DFT results

Na2LaScTe4 (P2/m); r²SCAN+rVV10 (remark: doubtful: it includes the strain energy of another functional's geometry); formation enthalpy -1.51 eV atom⁻¹
Au3BiTe4 (C2/m); HSE06; formation enthalpy -0.09 eV atom⁻¹
Ag4SiGeSe2S4 (Cm); vdW-DF3-opt1 (remark: doubtful: it includes the strain energy of another functional's geometry); formation enthalpy -0.29 eV atom⁻¹
PbMg5Se6 (C2/m); HSE06; formation enthalpy -1.23 eV atom⁻¹
Ga3AsS2 (Immm); PBEsol; formation enthalpy -0.38 eV atom⁻¹
Mg7ZnGe4 (P-43m); PBEsol+D3(BJ); formation enthalpy -0.24 eV atom⁻¹
InGa2P3 (Imm2); AM05; formation enthalpy -0.32 eV atom⁻¹
Ti5Mo (P-3m1); LDA; formation enthalpy -0.01 eV atom⁻¹
La2TaNbSe8 (C2); r2SCAN; formation enthalpy -1.39 eV atom⁻¹
WCuAl (Imma); LAK (remark: doubtful: it includes the strain energy of another functional's geometry); formation enthalpy -0.10 eV atom⁻¹
MgLiCuZn (F-43m); RPA@r²SCAN; formation enthalpy -0.05 eV atom⁻¹
TaNbMn (Ima2); HSE06; formation enthalpy 0.63 eV atom⁻¹
Hf2PdAg (Fm-3m); BEEF-vdW; formation enthalpy -0.19 eV atom⁻¹
LaNbO4 (I41/amd); WC; formation enthalpy -3.18 eV atom⁻¹
K2Te (P4/nmm); r2SCAN; formation enthalpy -1.17 eV atom⁻¹
IrAg2In3 (P2/m); PBEsol; formation enthalpy 0.07 eV atom⁻¹